Compound	Space group	System	Theory	Remark	Result
SrYGa4	I-4m2	-	DFT-r2SCAN	-	density of states within about 0.2 eV of the Fermi energy 0.524 states/eV per atom
InSnI3	R-3, no. 148	-	DFT-PBEsol	-	reciprocal of the direction-averaged inverse hole effective mass 0.323 m_e
Fr2KYBr6	Fm-3m, no. 225	(110)-oriented surface, 8.2 Å film	DFT-PBEsol	-	E_surf 0.11 J/m2
Co2ZrSi2	I4/mmm, no. 139	In at the Co position (In_Co), 25% In	DFT-r2SCAN	-	a-axis lattice constant 3.765 angstrom; length of lattice vector c 10.23 angstrom; doped-site bond distance d_avg, averaged over the 4 nearest neighbours 2.504 angstrom; volume change per atom 9.217 %
PdAl3	Pnma, no. 62	(100)-oriented surface, 6.7 Å film	DFT-PBEsol	-	density of states within about 0.2 eV of the Fermi energy 0.211 states/eV per atom
pyrite-type palladium dinitride	-	-	DFT (LDA)	-	theoretical E_gap (HOMO-LUMO) 0.000 eV
Ni5AuSn2	Ama2, no. 40	neutral Sn on the Au site (Sn_Au), 48-atom cell, from the pure elements	DFT-HSE06	doubtful: it includes the strain energy of another functional's geometry	formation enthalpy 0.07 eV
PdBiS	P2_13, no. 198	I at the S position (I_S), 1 in 8	DFT-PBEsol	-	density of states within about 0.4 eV of the Fermi energy 0.368 states/eV per atom
vacancy-ordered double perovskite cesium hexabromostannate(IV)	-	-	DFT-r2SCAN	-	theoretical lowest direct band-gap energy E_dir 1.819 eV
Zr2PdAl3	R-3m, no. 166	vanadium at the Zr position, 1 in 8	DFT-PBEsol	-	substitutional energy 1.21 eV
ordered ZnSnP1.5As0.5	C2, no. 5	Si at the P position (Si_P) (site 2 of 2), 8.33% Si	DFT-HSE06	-	theoretical largest energy gap near the Fermi level 1.070 eV; theoretical E_gap (HOMO-LUMO) 0.000 eV
iron pernitride (FeN2)	Pnnm, no. 58	Ni at the Fe position (Ni_Fe), 1 in 8	DFT-HSE06	-	density of states within about 0.4 eV of the Fermi energy 0.144 states/eV per atom